| Crystal | Symmetry | Case | expt. | Theory | Remark | Result |
|---|---|---|---|---|---|---|
| Li2VAlO4 | Pmmn | neutral antisite vanadium on the Li sublattice, 32-atom host supercell | - | PBE0 | doubtful: the result may have an error that comes from the set-up or the analysis | calculated largest Eg near the Fermi energy 1.786 eV |
| NaY2CuS4 | Cmcm | - | - | r²SCAN+D3(BJ)-ATM | - | calculated bandgap 1.15 eV |
| Zn2SeTe (11-20) surface | P3m1 | slab thickness = 4.1 Å | bulk ZnSe0.5Te0.5 (alloy, F-43m): band gap 2.12 eV | PW91 | - | calculated bandgap 2.99 eV |
| GeP (germanium monophosphide) | C2/m | atomically thin sheet, 1-layer | - | PBE+D3(BJ) | - | mean nearest-neighbour distance 2.355 Å; thickness t measured between outermost atomic centres 4.976 Å; length of lattice vector a 3.635 Å; length of lattice vector b 21.18 Å |